Within r2SCAN, an In atom (neighbours O at 2.10, 2.10, 2.13, 2.18 and 2.21 Å; nearest metal Ga at 2.91 Å; 4.75 Å from the defect) at an O vacancy (charge +1; the missing O was bonded to 2 In and 1 Ga; nearest metals In at 2.0 Å, Ga at 2.0 Å, In at 2.7 Å, Ga at 2.9 Å and Zn at 3.3 Å) in InGaZnO₄ (amorphous, low density, 5.53 g/cm³) (remark: not checked against measurements; a learned potential made the glass; this method's Ga and In couplings were 30 to 70% too small in two measured radicals; the isotropic part lacks core polarization; this form is never the stable one in HSE06) is found to have an isotropic ¹¹⁵In hyperfine coupling of 90.1 MHz, a principal ¹¹⁵In hyperfine value (smallest in size) of 86.9 MHz, a principal ¹¹⁵In hyperfine value (middle in size) of 87.2 MHz and a principal ¹¹⁵In hyperfine value (largest in size) of 96.3 MHz. Within HSE06, a Si vacancy near the interface of SiO2 on 4H-SiC(11-20) (4H-SiC side of interface 2, depth 2.2 Å, site with 4 C neighbors) (remark: one site in one model; a metastable level; the defect moves or rebonds away from this site; includes a wider rearrangement of the stack; this method missed its lab check) is found to have a vertical level above valence band of 4H-SiC (charge +1 to 0) of 2.98 eV, a relaxation energy after the vertical transition (charge +1 to 0) of 0.47 eV, a vertical level above valence band of 4H-SiC (charge 0 to +1) of 1.73 eV, a relaxation energy after the vertical transition (charge 0 to +1) of 0.78 eV and a mass-weighted displacement ΔQ between the charge states (+1/0) of 1.3 amu^½ Å. Within r2SCAN, an In atom (bonded to 5 O; 3.43 Å from the defect) at interstitial H (charge +1; as a hydroxyl; nearest metals Zn at 2.4 Å, Zn at 2.6 Å, Zn at 2.9 Å, In at 2.9 Å and In at 3.4 Å) in a-InGaZnO (In:Ga:Zn = 1:1:2) (remark: such values missed their lab check, which had only other elements; a learned potential made the glass) is found to have a quadrupole coupling C_Q of ¹¹⁵In of 268 MHz and a field-gradient asymmetry η of 0.29. polar orthorhombic (Pca21) HfO₂ with Mg on 6.25% of the cation sites and Ta on 12.5% of the cation sites (fully relaxed Hf₂₆Ta₄Mg₂O₆₄ supercell, one special quasi-random structure) was studied in r²SCAN+rVV10, where its volume per cation site equals 32.73 Å³ and its mean polar displacement of the anions from their fluorite sites equals 0.276 Å. La5Ru2 in C2/c (r2SCAN structure, axes b < c < a) was studied in LAK + Boltzmann transport with a constant relaxation time (remark: the same calculation in r2SCAN missed its lab check on Hall coefficients for a constant mean free path), where its ordinary weak-field Hall coefficient at 295 K (negative if electron-like) (averaged over directions) equals 0.526 ×10⁻¹⁰ m³/C. Within DD-PBE0, self-trapped holes (a peroxide at charge +2) in amorphous In-Ga-Zn oxide (In:Ga:Zn = 3:1:1) (on atoms within a few Å of an O site at the top of the valence band, originally bonded to Zn at 1.98 Å, Ga at 2.01 Å, In at 2.14 Å, In at 2.27 Å, Fermi level at the conduction band minimum, against the perfect film) (remark: a learned potential made the glass; not checked against measurements, and a related check on crystals missed; a single hole may be bound too weakly; one site in one model) is found to have a formation energy (charge +1) of 2.08 eV. Within HSE06, an interstitial Ti atom (Tiᵢ) in β-Ga₂O₃ (remark: a lower state may be missing; a further charge may be stable; this method missed its lab check) is found to have a highest stable charge of 4 e and a lowest stable charge of 0.00 e. The reaction CH3O3S* + H2 → MeSO3H + H* at a full inhibitor layer of methanesulfonic acid (bound by MeSO3H + OH* → CH3SO3* + H2O; 3.6 per nm²) on a-Al₂O₃ with an OH site density of 7.2 sites/nm² (lateral cell area 1.11 nm², under 10 Pa of gas) was studied in transition-state theory on HSE06-D3(BJ)//r²SCAN+rVV10 (remark: r2SCAN+rVV10 missed its lab check on layers' densities and losses; a lower path may exist; one patch of a glass that a learned potential made; the loss may only thin the layer; the reference surface relaxed to a lower form; the slab has a lower form), where its log10 of the net rate per site in s⁻¹, ignoring competing reactions (150 °C) equals -25.4, its log10 of the net rate per site in s⁻¹, ignoring competing reactions (250 °C) equals -19.1, its log10 of the net rate per site in s⁻¹, ignoring competing reactions (350 °C) equals -15.0 and its log10 of the net rate per site in s⁻¹, ignoring competing reactions (450 °C) equals -12.3. tetragonal (P42/nmc) Hf0.5Zr0.5O2 with Y on 6.25% of the cation sites and compensating vacancies on 1.56% of the O sites (clamped to the polar phase's (111) plane at -1% biaxial strain, in its own lowest orientation, one quasi-random Hf15Zr15Y2O63 cell) was studied in HSE06 on r²SCAN+rVV10 geometries (remark: not checked against measurements), where its highest filled level relative to the polar Pca21 film's (aligned at the anions) equals -0.12 eV and its lowest empty level relative to the polar Pca21 film's (aligned at the anions) equals 0.82 eV. Within r²SCAN+rVV10, Na adatom on a free-standing 1H-WSe₂ monolayer with a V_Se2 column vacancy (top and bottom Se of the same column missing) (at its adsorption site) is found to have a Bader charge of Na of 0.88 e, a Hirshfeld moment of Na of 0.01 μB, a net spin moment of 1 μB and a shortest Na-W distance of 3.28 Å. Within HISS, B on Ga's site next to a vacancy of Ga in wurtzite GaN in P63mc (net spin 2 μB at charge +1 and 3 μB at charge 0) (remark: the same atoms are lower as another defect; may be a broken-symmetry spin state; the spin is unsure; such barriers missed their lab check, and real ones can be far lower) is found to have a classical capture barrier from the configuration-coordinate curves (hole capture at charge 0) of 0.12 eV and a Marcus capture barrier (hole capture at charge 0) of 0.14 eV. Within r²SCAN+rVV10, P on S's site in free-standing monolayer GeS (puckered) is found to have a most stable charge with Fermi level in mid gap of -1 e.